Simulation summary

crystal  symmetry  functional  remark  E_mix (ref. GaIn4As2Sb3 and GaIn4P2Sb3, both R3m) [meV atom⁻¹]
Ga2In8As3PSb6  Pm  HSE12  doubtful: it includes the strain energy of another functional's geometry  0.512